Calculated properties

r2SCAN meta-GGA predicts that Sc2ZrNiAg2Al3 (Amm2) has an E_f of -0.47 eV per atom.
r2SCAN meta-GGA predicts that Sc2Ir5InSi2 (P4/mbm) has an E_f of -0.90 eV per atom.